ωB97M-V/SMD//B3LYP-D4 with no outer waters run on aqueous [Cr(C2H3N3)2(H2O)4]³⁺, octahedral, quartet, ligand bound by 2 ring N, protonated at ring N ×2; ligand, in any protonation state: 1,2,4-triazole finished: intrinsic atomic orbital charge on Cr = 1.53 e, mean intrinsic atomic orbital charge per 1,2,4-triazole ligand = 0.35 e, mean intrinsic atomic orbital charge per water ligand = 0.19 e, intrinsic atomic orbital charge on the most positive H = 0.452 e, spin population on Cr = 2.99